HSE06 gives SnSe [P63mc] a theoretical energy band gap of 0.8 eV. Measurements on SnSe (Pnma) find a band gap of 0.9 eV (approximate).

r2SCAN gives CuAgGaBO4 [I-4] a N(E) within ~0.2 eV of EF of 0.475 states/eV per atom.

r2SCAN predicts that Cd5SSeTe3 [Cm] (+4.5% biaxial strain in the (001) plane) has a mean in-plane normal stress in the tension-positive convention of 1.813 GPa.

PBEsol gives ScTaZn4 [P63mc] an average volume per atom of 15 Å^3/atom.

LDA gives CaSnO2 [Pmmn] a hole effective mass (harmonic mean over directions) of 0.785 m_0.

GFN1-xTB (tight binding) predicts that Zr5Se8 [R-3m] has an average volume per atom of 25 Å^3/atom.

optB88-vdW predicts that CsCl-type RuGa (under biaxial strain of +0.75% in the (001) plane) (remark: without LO-TO splitting) has a top zone-centre optical mode of 211 cm^-1.

PET-MAD-S 1.6 (machine-learned potential) gives Rb2NbSeCl5 [I4mm] (remark: without LO-TO splitting) a top zone-centre optical mode of 347 cm^-1.

LDA predicts that ZnN6 [C2] has a theoretical energy band gap of 3.4 eV.

PBEsol+DMFT gives Nb4GaC2 [R-3m] (-1% uniaxial strain along [11-20]) a maximum long-time d-shell magnetic moment in the paramagnetic phase of 0.100 μB, a maximum equal-time d-shell moment of 1.697 μB and a quasi-particle mass in units of the bare band mass of 1.086.

HSE06 gives Ni5TlP [P4/mmm] a ΔEf of -0.2 eV atom⁻¹.

PBEsol predicts that CdMg4Se3Te2 [Cm] has a frequency of the lowest Γ-point optical mode (negative values denote imaginary frequencies) of 36.16 cm^-1.